{"compound": "amorphous SiO2 with 4.1 OH per nm²", "system": "band of the Si-O stretch of OH bonded to Si (mixed with the motion of the slab's own bonds; 4 modes per cell) at the reacting site before the step O-H* + SiMe3(OMe) → O-SiMe2(OMe)* + CH4, 1.5 nm² cell", "method": "r2SCAN+rVV10", "remark": "such values missed their lab check in r2SCAN+rVV10; one small patch, and a learned potential made the glass", "intensity-weighted band center in the harmonic approximation [1/cm]": 972, "harmonic frequency of the deuterated isotopologue (D replacing H) [1/cm]": 960}
{"compound": "β-Si₃N₄(0001) with NH₂ and NH coverages of 6.0 and 6.0 nm⁻²", "system": "gain peak (mostly the N-H stretch of hydrogen-bonded NH bonded to two Si) in the infrared difference spectrum (after less before, reacting groups only, field normal to the surface, 20 cm-1 line width) of the step N-H* + Si(nPr)(OMe)3 → N-Si(nPr)(OMe)2* + MeOH, 1.5 nm² cell", "method": "r2SCAN+rVV10", "remark": "such values missed their lab check in r2SCAN+rVV10; the product may have lower forms", "harmonic normal-mode frequency [1/cm]": 3281}
{"compound": "otherwise H-covered Si(110)", "system": "band of the bend of SiH bonded to three Si (4 modes per cell) at the reacting site after the step SiH2Cl2(g) → SiH2Cl* + Cl* (at two bonded surface atoms (bare Si and bare Ge)), 1.3 nm² cell", "method": "DFT-PBEsol", "remark": "the product may have lower forms", "intensity-weighted band center in the harmonic approximation [1/cm]": 587}
{"compound": "amorphous InGaZnO4 with 6.9 OH per nm²", "system": "band of the bend of OH bonded to Hf and In (the higher in wavenumber of 2 such; one mode per cell) at the reacting site before the step O-H* + O-HfCl3* → (O)2HfCl2* + HCl (earlier: HfCl4 binds at O-H and loses Cl as HCl), 1.2 nm² cell", "method": "r2SCAN+rVV10", "remark": "such values missed their lab check in r2SCAN+rVV10; one small patch, and a learned potential made the glass", "harmonic normal-mode frequency [1/cm]": 1147, "harmonic frequency of the deuterated isotopologue (D replacing H) [1/cm]": 831}
{"compound": "(1̄11) facet of monoclinic HfO₂ hydroxylated to 2.3 terminal and 2.3 bridging OH sites per nm²", "system": "band of the torsion of OH bonded to Hf (mixed with the Hf-O stretch of OH bonded to Hf; one mode per cell) at the reacting site before the step OH* + MeSO3H → O3SMe* + H2O, 1.3 nm² cell", "method": "DFT-PBEsol", "remark": "such values missed their lab check in r2SCAN+rVV10", "harmonic normal-mode frequency [1/cm]": 537}
{"compound": "GaN (gallium(III) nitride)", "system": "Cd_Ga-S_N complex, charge 0, Cs symmetry, local vibrational mode: the highest of 3, in a phonon gap", "method": "RPBE at r2SCAN's lattice", "remark": "its lab check passed, but had no case like this", "mode frequency (harmonic) [1/cm]": 422}